formula  symmetry  theory  ħω_p [eV]  root-mean-square Fermi velocity [×10⁵ m/s]  figure of merit ρ_0λ [×10⁻¹⁶ Ω m²]  smallest intraband plasma frequency [eV]  largest principal plasma frequency [eV]  best-axis ρλ [×10⁻¹⁶ Ω m²]
YFe₃Al₉  C2/m  r2SCAN  3.28  4.40  22.6  3.00  3.70  17.6